{"formula": "4H-SiC", "sg": "P63mc", "case": "C on Si's site next to O on C's site, 4H polytype, charge +2, Cs symmetry", "xc": "r2SCAN", "mean distance from C to 3 C neighbours (for the defect's C) [Å]": 1.525, "mean distance from O to 3 Si neighbours (for the defect's O) [Å]": 1.842, "net spin moment [μB]": 0}
{"formula": "AlHCl on the Al-terminated (110) surface of Al₃Ta", "xc": "rev-vdW-DF2", "shortest bond from adsorbate Al to surface Al [Å]": 2.62, "shortest bond from adsorbate Al to surface Ta [Å]": 2.64, "shortest bond from adsorbate H to surface Al [Å]": 1.78, "Al-Cl bond length within the adsorbate [Å]": 2.13, "Al-H bond length within the adsorbate [Å]": 1.77}
{"formula": "reaction SiCl₃I(a) → SiCl₂I(a) + Cl(a) on δ-Ni₂Si(100), Ni termination, b < a < c axis convention", "xc": "harmonic transition-state theory on RPBE//rev-vdW-DF2", "remark": "the saddle is mainly another motion than the bond's breaking", "log10 of the forward rate constant in s⁻¹ (200 °C)": 8.1, "log10 of the forward rate constant in s⁻¹ (300 °C)": 8.9, "log10 of the forward rate constant in s⁻¹ (400 °C)": 9.5, "log10 of the reaction probability per collision from the gas (300 °C)": -6.8}
{"formula": "an isolated pair of neutral C and Cl atoms", "case": "lowest electronic state found, head-on collision, by centre-of-mass energy", "xc": "scalar-relativistic CCSD(T)", "remark": "not checked against measurements", "distance of closest approach (at 1000 eV) [Å]": 0.308, "distance of closest approach (at 3000 eV) [Å]": 0.1786}
{"formula": "diamond cubic elemental silicon", "case": "Ru_Si, neutral, 1e20 defects/cm³", "xc": "r2SCAN + T-matrix and Boltzmann transport", "remark": "this method missed its lab check", "lattice thermal conductivity at 300 K (with only the defect's mass change) [W/(m K)]": 84.3, "lattice thermal conductivity at 300 K (with only the defect's force-constant change) [W/(m K)]": 133}
{"formula": "gaseous La(iPrCp)2", "case": "name: bis(isopropylcyclopentadienyl)lanthanum", "xc": "PBE0-D3(BJ)//ωB97X-D3(BJ)", "remark": "not checked against measurements; a ground state's spin is unsure", "adiabatic electron affinity [eV]": 0.45, "anion vertical detachment energy [eV]": 0.45}
{"formula": "clean copper (111) surface", "case": "HfCl4 adsorbed on a full inhibitor layer of (dimethylamino)dimethyl(octyl)silane (bound by SiMe2(nOct)(NMe2) → SiC12H28N* + ½ H2; 1.3 per nm²), less one molecule per cell,, 1.48 nm² cell", "xc": "optB88-vdW//r2SCAN+rVV10", "remark": "not checked against measurements", "molecular adsorption energy (negative if bound) [eV]": -1.36}
{"formula": "HfO2/SiO2 on Si(110)", "case": "O atom (bonded to 2 Si at 1.61 to 1.63 Å with an angle of 135°; 2.6 Å into the amorphous SiO2 from the SiO2/HfO2 interface nearest the channel's lower face) in a stack", "xc": "r2SCAN ΔSCF on HSE06 geometries", "remark": "atoms' shifts narrowly missed their lab check; one small model of the interface", "core-level O 1s binding-energy shift (relative to the mean line inside the amorphous SiO2 on the channel's upper face) [eV]": 0.13}
{"formula": "wurtzite AlN with Mg on 25% of the cation sites and Ta on 12.5% of the cation sites", "case": "stress-free, one quasi-random Al30Mg12Ta6N48 cell, lowest unconstrained path found for polarization reversal in 48 formula units", "xc": "LDA", "remark": "not checked against measurements", "switching barrier [meV per formula unit]": 36.0}
{"formula": "wurtzite Al₀.₇₅Sc₀.₂₅N containing 8.33 at.% yttrium relative to total cations", "case": "(0001) film at +3% biaxial strain, one quasi-random Al32Sc12Y4N48 cell, uniform polarization reversal through the layered hexagonal structure", "xc": "HSE06 on r2SCAN+rVV10 geometries", "computed band gap (at the transition state) [eV]": 2.64}
{"formula": "the gas-phase reaction TeH(NHMe) → TeH + NHMe", "xc": "CCSD(T)//PBE0-D3(BJ)", "remark": "not checked against measurements; spin-orbit coupling is treated only roughly", "bond dissociation enthalpy at 298 K [kJ/mol]": 190.2}
{"formula": "α-PbO₂-type TiO₂ co-doped with 2 In on Ti sites and 2 Cl on O sites in 8 formula units", "case": "lowest arrangement found, stress-free, space group P-1", "xc": "r2SCAN+rVV10", "remark": "not checked against measurements; the α-PbO2-type cell is partly reconstructed; the α-PbO2-type cell's phonons weren't tested", "shortest lattice constant [Å]": 5.013, "middle lattice constant [Å]": 5.107, "longest lattice constant [Å]": 5.941, "volume per formula unit [Å³]": 36.99, "largest displacement from an ideal site [Å]": 0.70}
{"formula": "rocksalt-structured MgO/BeO superlattice with (001) interfaces", "case": "3 and 1 cation planes in turn, stress-free, space group P21, pseudocubic axes a ≤ b", "xc": "PBEsol on r2SCAN+rVV10 geometries", "remark": "not checked against measurements; functionals give different space groups", "mean Born effective charge of Mg along a [e]": 1.98, "mean Born effective charge of Mg along b [e]": 1.98, "mean Born effective charge of Mg along c [e]": 1.94, "mean Born effective charge of Be along a [e]": 1.65, "mean Born effective charge of Be along b [e]": 1.89, "mean Born effective charge of Be along c [e]": 2.14}
{"formula": "Al1 Pt1", "sg": "P2₁3", "case": "random vacancies on the Pt sublattice, 6.2 per 100 lattice sites, or 12% of the Pt sites, atoms at rest, averaged over directions", "xc": "r2SCAN + Kubo-Greenwood on PBEsol geometries", "remark": "not checked against measurements; the host has few or slow carriers, so it may be off severalfold; spin-orbit coupling, which is left out, would probably raise it", "residual resistivity [μΩ cm]": 130, "residual resistivity per defect concentration [μΩ cm per % of sites]": 21}
{"formula": "Hf₂Si (dihafnium silicide)", "sg": "I4/mcm", "case": "Siᵢ, in an open site, not as a dumbbell, lowest such form found", "xc": "RPBE + dilute-defect thermodynamics", "remark": "not checked against measurements", "effective (Arrhenius) formation energy at 300 °C (stoichiometric crystal) [eV]": 4.36, "effective (Arrhenius) formation energy at 300 °C (0.2 at.% excess Hf) [eV]": 6.78, "effective (Arrhenius) formation energy at 300 °C (0.2 at.% excess Si) [eV]": 2.73}
{"formula": "oxygen vacancy near the GeO₂/Ge(001) interface", "case": "3.5 Å into the amorphous GeO2 from interface 2, at a site bonded to 2 Ge", "xc": "HISS", "remark": "one site in one model; the same calculation in HSE06 missed its lab check", "effective correlation energy U (charge +1) [eV]": -0.37, "effective correlation energy U (charge 0) [eV]": 2.00, "effective correlation energy U (charge -1) [eV]": 0.36}